Calculated properties

## O vacancy decorated with 2 F atoms near the amorphous Al2O3/amorphous InGaZn4O7 interface, d_int = 0.2 Å (in a-Al2O3, from interface #1)
HSE06 hybrid DFT results
remark: one site in one model; a nearby site is lower; a lower state of another sort isn't counted; a lower structure may be missing; not checked against measurements
interstitial-F binding energy (positive if bound) relative to 2 separate F_i 7.0 Å into amorphous InGaZn4O7, Fermi energy at the a-InGaZn4O7 VBM: -2.82 eV
BE (positive if bound) vs. 2 separate interstitial F 7.0 Å into a-InGaZn4O7, EF at the a-InGaZn4O7 gap centre: 0.76 eV
binding energy (positive if bound) relative to 2 separate atoms of interstitial F 7.0 Å into the amorphous InGaZn4O7, Fermi level at the CBM of amorphous InGaZn4O7: 0.93 eV